First-principles data

OH-terminated α-cristobalite SiO$_2$(101) with 4.9 single Si-OH groups per nm², band of the Hf-H stretch of HfH bonded to four O (one mode per cell) at the reacting site after the step O-Hf(OMe)3* → O-HfH(OMe)2* + H2C=O (earlier: Hf(OMe)4 monomer binds at O-H and loses OMe as MeOH), A$_{cell}$ = 1.6 nm² / rev-vdW-DF2 (remark: not checked against measurements; the product may have lower forms) / infrared intensity (per cell, field normal to the surface) 160 km/mol